GGA-PBEsol predicts that Pd substituting for Cu in Ni4Cu4Zn in I4/mmm (1 in 12) has a density of states within about 0.4 eV of the Fermi energy of 1.077 states/eV per atom.
HSE predicts that substitutional Te on the Se site (6-fold site) in Y4Se3O2 in C2/m (1 in 9) has a density of states within about 0.4 eV of the Fermi energy of 0.274 states/eV per atom.
r²SCAN predicts that substitutional Ir on the In site in rock salt InP (25% Ir) has a density of states within about 0.4 eV of the Fermi energy of 0.349 states/eV per atom.
DFT-LDA gives substitutional Nb on the Pt site in moncheite (PtTe2) (16.7% Nb) (remark: doubtful: it relaxed to a cell whose proportions differ from the given one's by over 8%) a density of states within about 0.4 eV of the Fermi energy of 0.410 states/eV per atom.
r²SCAN gives Pd2AuAl in P4/mmm a density of states within about 0.4 eV of the Fermi energy of 0.300 states/eV per atom.
HSE predicts that Zr3PtNi2Zn3 in P31m has a density of states within about 0.4 eV of the Fermi energy of 0.544 states/eV per atom.
r2SCAN+SOC predicts that substitutional Ba on the Nb site in hexagonal NbB2 (1 in 8) has a density of states within about 0.4 eV of the Fermi energy of 0.327 states/eV per atom.
GGA-PBEsol predicts that neutral antisite Nb on the Au sublattice in Nb2Ru2Au in P4/mbm (30-atom cell) has a density of states within about 0.4 eV of the Fermi energy of 0.756 states/eV per atom.
GGA-PBEsol gives substitutional Sb on the Sn site (4-fold site) in SrPdAuSn2 in Cmme (1 in 12) a density of states within about 0.4 eV of the Fermi energy of 0.428 states/eV per atom.
r²SCAN gives a neutral Ca vacancy defect in Ca2Zn3Ga4Al in P-4m2 (40-atom cell) a density of states within about 0.4 eV of the Fermi energy of 0.280 states/eV per atom.
SCAN gives neutral H in an interstitial position in Ir3PtAl4 in P4/mmm (32-atom cell) a density of states within about 0.4 eV of the Fermi energy of 0.183 states/eV per atom.
r²SCAN gives LaPtAl in Pnma a density of states within about 0.4 eV of the Fermi energy of 0.490 states/eV per atom.